At the DFT-r2SCAN level, the (101) surface of yttrium platinum oxide Y8Pt8O27 (C2) shows a VBM depth below vacuum of 5.02 eV.
According to r2SCAN+rVV10, the (001) surface of Ge4Se3S (P-1) has a VBM depth below vacuum of 5.03 eV.
At the DFT-r2SCAN level, the (001) surface of BaAg2GeS4 (I-42m) shows a VBM depth below vacuum of 5.27 eV.
According to DFT-r2SCAN, the (0001) surface of zinc platinum oxide ZnPt3O7 (R-3) has a VBM depth below vacuum of 6.72 eV.
At the DFT-r2SCAN level, the (211) surface of CsCdIBr2 (P4/mmm) shows a VBM depth below vacuum of 6.79 eV.
At the r2SCAN+rVV10 level, the (10-11) surface of strontium magnesium arsenide SrMg2As2 (P-3m1) shows a VBM depth below vacuum of 3.96 eV.
At the DFT-r2SCAN level, the (100) surface of Ca2Be3N3F (Cmce) shows a VBM depth below vacuum of 5.48 eV.
At the r2SCAN+rVV10 level, the (0001) surface of Sc2Se2S (R-3m) shows a VBM depth below vacuum of 6.75 eV.
According to r2SCAN+rVV10, the (010) surface of Ag3SbSe2S2 (Pmn21) has a VBM depth below vacuum of 5.53 eV.
According to r2SCAN+rVV10, the (100) surface of Si2TeS3 (P21) has a VBM depth below vacuum of 5.97 eV.
According to DFT-r2SCAN, the (210) surface of yttrium chromium oxide Y2CrO5 (Pnma) has a VBM depth below vacuum of 4.61 eV.
At the DFT-r2SCAN level, the (100) surface of PbBi4Ta2O11Te (P2/c) shows a VBM depth below vacuum of 5.37 eV.
At the DFT-r2SCAN level, the (01-12) surface of delafossite CuAlO2 (R-3m) shows a VBM depth below vacuum of 4.76 eV.
At the DFT-r2SCAN level, the (110) surface of MgTiNi2Bi2 (I-42d) (no spin) shows a VBM depth below vacuum of 4.12 eV.
According to r2SCAN+rVV10, the (010) surface of CaSn4Te5 (Imm2) has a VBM depth below vacuum of 4.24 eV.
At the DFT-r2SCAN level, the (112) surface of GaAlBi2 intermetallic (P-4m2) shows a VBM depth below vacuum of 4.32 eV.
According to DFT-r2SCAN, the (001) surface of PON (P212121) has a VBM depth below vacuum of 8.25 eV.
At the DFT-r2SCAN level, the (001) surface of gallium oxide GaO (Pbca) shows a VBM depth below vacuum of 5.95 eV.
According to DFT-r2SCAN, the (110) surface of Bi2MoO6 (Aea2) has a VBM depth below vacuum of 6.30 eV.
At the DFT-r2SCAN level, the (010) surface of Hf3Ti7O20 (P2/c) shows a VBM depth below vacuum of 7.84 eV.
At the DFT-r2SCAN level, the (11-20) surface of Rb3ReO5 (P-3) shows a VBM depth below vacuum of 4.14 eV.
At the DFT-r2SCAN level, the (20-1) surface of hafnium tin oxide HfSn3O8 (P2/m) shows a VBM depth below vacuum of 7.76 eV.
At the r2SCAN+rVV10 level, the (010) surface of Cs2RbInBiAs (Ima2) shows a VBM depth below vacuum of 2.20 eV.
According to r2SCAN+rVV10, the (110) surface of MgGa2SiAs4 (Pmn21) has a VBM depth below vacuum of 5.31 eV.